At the MS2 level, WMoRu2 (Cmmm, no. 65) (at the lattice parameters of WMoPt2) shows a density of states within about 0.2 eV of the Fermi level of 1.177 states/eV per atom and a mean Fermi velocity of 4.444 10⁵ m/s.
According to r2SCAN, Ca2Ni3Sn (R-3m, no. 166) has a resistivity from phonons at 300 K (in the basal plane) of 39.55 μΩ cm, a resistivity from phonons at 300 K (along c) of 17.67 μΩ cm, an electron-phonon coupling constant λ of 0.377 and an electrons' mean free path at 300 K of 5.240 nm.
According to r2SCAN+SOC, LaZn2Ge2 (P-3m1) has a density of states within about 0.2 eV of the Fermi level of 0.462 states/eV per atom.
At the PBEsol level, AlBP2 (P-4m2) shows a computed band gap of 0.51 eV.
At the PBEsol level, In4Ga3Sb3As4 (R3m) shows a volume of 28.4 Å³ per atom.
At the HSE06 level, PbCO2Cl (C2/m, no. 12) (+2% biaxial (010) strain at constant perpendicular cell length) shows a computed smallest direct gap of 4.434 eV.
At the PET-MAD-S 1.6 (machine-learned potential) level, Hg5S2Se3 (Imm2, no. 44) shows a shear modulus (Hill average) of 12.99 GPa, a Young's modulus (Hill average) of 35.80 GPa, a Poisson's ratio (Hill average) of 0.378, a longitudinal speed of sound in a polycrystal of 2.945 km/s, a transverse speed of sound in a polycrystal of 1.302 km/s and an elastic Debye temperature of 143.7 K.
According to HSE06, NaTiPoTe (R-3m, no. 166) has a largest spin moment on one atom of 0.912 μB.
At the HSE06+D3(BJ) level, Sc2N (R-3m, no. 166) (remark: without LO-TO splitting) shows a highest zone-center phonon of 499 cm⁻¹.
At the SCAN+rVV10 level, W2GeSi (Fm-3m, no. 225) shows a volume of 14.2 Å³ per atom.
At the HISS level, MgHf2Rh (P4mm) (at 6 GPa) shows a volume of 18.2 Å³ per atom.
According to GFN1-xTB (tight binding), TiSi3C4 (P3m1) has an electron effective mass of 1.76 electron masses.
According to MACE-MPA-0 (machine-learned potential), CaB2HfO6 (R-3c, no. 167) has a formation energy of -3.14 eV per atom.
At the r2SCAN+D3(BJ) level, CaClI (C2/m, no. 12) (uniaxial strain ε = -1.5% along [001]) shows a computed band gap of 4.59 eV.
At the MACE-MPA-0 (machine-learned potential) level, PdCu3 (I4/mmm) shows a lowest optical phonon at the zone centre (negative if imaginary) of 131.7 cm⁻¹.
According to TASK, hexagonal WSi2 (uniaxial strain ε = -1% along [1-100]) has a computed smallest direct gap of 0.922 eV.